formula, space group, case, method, remark, result
(101)-oriented MgRuSn4 surface, "I4/mcm, tetragonal", terminated by a half layer of Mg over Sn, r²SCAN, -, E_vac − E_F 4.00 eV
Ca(VxSc1−x)2O4 (x = 0.125), "P2_1/c, monoclinic", random solid solution, r2SCAN+U, -, mean abs. μ_spin in V spheres 1.53 μ_B
Ni2PTe2, "P6_3/mmc, hexagonal", -, r2SCAN+rVV10, -, computed SOC-corrected band gap 0.00 eV
Cu2MgGeTe4, I-42m, "interstitial H, in the growth that favours it most", r2SCAN+rVV10 with HSE06 band edges, -, defect formation energy of the +1 charge state for E_F at the valence band edge 1.34 eV; defect formation energy of the -1 charge state for E_F at the valence band edge 2.35 eV
Ga5As3Se3, "Pmm2, orthorhombic", "Se on the As site, Wyckoff position 2g (0, 0.17, 0.76)", HSE, -, charge-state transition level (+1/0) referenced to the VBM 1.46 eV; charge-state transition level (+1/0) under the CBM 0.01 eV
MgZrIrIn, "F-43m, cubic", "Ir vacancy, in the growth limit that most favours this defect", r2SCAN with HSE06 band edges, -, defect formation energy of the +3 charge state for E_F at the valence band edge 2.80 eV; defect formation energy of the +2 charge state for E_F at the valence band edge 2.39 eV; defect formation energy of the +1 charge state for E_F at the valence band edge 2.10 eV; defect formation energy of the 0 charge state for E_F at the valence band edge 2.89 eV; defect formation energy of the -1 charge state for E_F at the valence band edge 3.82 eV
wurtzite BeTe, P63mc, interstitial Li, HSE, -, charge-state transition level (+1/0) referenced to the VBM 2.84 eV; charge-state transition level (+1/0) under the CBM 0.07 eV
(0001)-oriented KYbS2 surface, "R-3m, rhombohedral", terminated by a half layer of K over S, r²SCAN, -, E_vac − E_F 1.67 eV
hexagonal lanthana, -, Al-on-La substitution complexed with a La vacancy, HSE, the host may rearrange around Al_La–v_La(-1); Al_La–v_La can rearrange into a lower defect, charge-state transition level (−1/−3) referenced to the VBM 1.62 eV; charge-state transition level (−1/−3) under the CBM 3.69 eV
ilmenite-type magnesium metastannate, -, "O self-interstitial, in the growth limit that most favours this defect", r2SCAN with HSE06 band edges, -, defect formation energy E^f for a mid-gap Fermi level 3.34 eV
EuCr2As2, "I4/mmm, tetragonal", -, r²SCAN, -, net magnetic moment μ 0.00 Bohr magnetons per atom
MgCdS2, P-4m2, "(001) surface, ending in half a plane of Cd over S and Cd, from the bulk band edges", r²SCAN, -, electron affinity 3.52 eV